Computed values

compound & space group & case & theory & result \\
\hline
Hf2ZrN2 & R3m & under 5 GPa & r²SCAN-L & density of states within about 0.2 eV of the Fermi energy 0.320 states/eV per atom \\
LiSr2RuO6 & I4/m & - & DFT (LDA) & density of states within about 0.2 eV of the Fermi energy 0.513 states/eV per atom; maximum atom-resolved spin moment 0.000 μ_B \\
MoRuCoSi3 & Pmm2 & - & M11-L & density of states within about 0.2 eV of the Fermi energy 0.410 states/eV per atom \\
Y4CoCuS2 & Amm2 & (001)-plane biaxial strain: +3%, cell clamped out of plane & DFT (LDA) & density of states within about 0.2 eV of the Fermi energy 0.657 states/eV per atom \\
TiFeSi2 & Fm-3m & keeping the MnFeSi2 lattice & DFT (r2SCAN) & density of states within about 0.2 eV of the Fermi energy 0.528 states/eV per atom; average v_F 3.906 10⁵ m/s; DOS spin polarization near E_F 55.04 %; maximum atom-resolved spin moment 0.986 μ_B \\
CoRh2Al2 & I4/mmm & - & v2-sregTM & density of states within about 0.2 eV of the Fermi energy 1.211 states/eV per atom; DOS spin polarization near E_F -68.70 %; maximum atom-resolved spin moment 1.994 μ_B \\
HfTa4W5 & P4/mmm & [100], [001] shear strain component = +1.2% & WC & density of states within about 0.2 eV of the Fermi energy 0.894 states/eV per atom \\
LiMoPO & Pmma & +1.2% biaxial strain in the (100) plane & DFT (r2SCAN) & density of states within about 0.2 eV of the Fermi energy 0.597 states/eV per atom; E_strain 1.715 meV/atom; average in-plane stress (tensile positive) 1.981 GPa \\